First-principles data

[r²SCAN] a-InGaZnO₄ (cooling rate 270 K/ps), Ga atom (bonded to 4 O; 2.93 Å from the defect) at interstitial H (charge -1; as H on metal; nearest metals Zn at 1.7 Å, In at 1.9 Å, Ga at 2.9 Å, In at 3.1 Å and Ga at 3.5 Å) (remark: such values missed their lab check; a learned potential made the glass; usually not the lowest form at this charge; includes a lasting rearrangement of the glass): ⁷¹Ga NMR quadrupolar coupling parameter C_Q = 17.1 MHz, quadrupolar asymmetry = 0.68